First-principles data

DFT (PBEsol) gives the (100) surface of Sr2AlRhO6 (Fm-3m) a γ_surf of 1.29 J/m2. r²SCAN+U predicts that Mg15NiO16 (#123) has a largest local moment of 1.66 μB and a ferromagnetic stabilization energy relative to the lowest competing magnetic order of -94 meV per magnetic atom. rev-vdW-DF2 gives As2Te2Se (#166) a D_calc of 6.03 g/cm3 and an energy above the convex hull of competing phases of -15 meV/atom. r²SCAN+rVV10 gives WSeS (#187) a mean atomic volume of 19.3 Å^3/atom.